compound	symmetry	system	theory	remark	result
α-quartz SiO2	P3221	Fe on Si's site, charge +1, spin 3/2, about C2 symmetry, nucleus: O with 1 Fe at 1.69 Å and 1 Si at 1.69 Å, 1.69 Å from the atom with the most spin, mean of 2 alike	hybrid DFT (HSE06)	-	¹⁷O hyperfine coupling (Axx + Ayy + Azz)/3 -13.2 MHz; electron–nuclear dipolar coupling constant T for ¹⁷O (A∥ = A_iso + 2T) 9.96 MHz; quadrupolar coupling constant χ of oxygen-17 -8.31 MHz; EFG asymmetry (Vxx − Vyy)/Vzz 0.19; N↑ − N↓ in the atom's Voronoi cell 0.030 electrons; integrated s spin density inside the atomic PAW sphere 0.004 electrons
monoclinic hafnium dioxide	P2_1/c	point defect Au_Hf, charge 0, spin 1/2, about C1 symmetry, nucleus: O with 1 Au at 1.98 Å and 2 Hf at 2.09 to 2.13 Å, 2.77 Å from the atom with the most spin	PBEsol on HSE06 geometries	this charge is never the stable one	¹⁷O hyperfine coupling (Axx + Ayy + Azz)/3 -4.26 MHz; electron–nuclear dipolar coupling constant T for ¹⁷O (A∥ = A_iso + 2T) -3.82 MHz; quadrupolar coupling constant χ of oxygen-17 -7.12 MHz; N↑ − N↓ in the atom's Voronoi cell 0.022 electrons
θ-aluminium oxide	C2/m	point defect V_Al, charge +2, spin 3/2, on the Al site with 4 O at a mean 1.77 Å, about C1 symmetry, nucleus: O with 3 Al at 1.76 to 1.84 Å, 7.68 Å from the atom with the most spin	r²SCAN on HSE06 geometries	a lower, rearranged state exists; the state is in doubt; the ground state is unsure; in a test radical the isotropic part was over 25% off the all-electron value	¹⁷O hyperfine coupling (Axx + Ayy + Azz)/3 -3.22 MHz; electron–nuclear dipolar coupling constant T for ¹⁷O (A∥ = A_iso + 2T) -2.33 MHz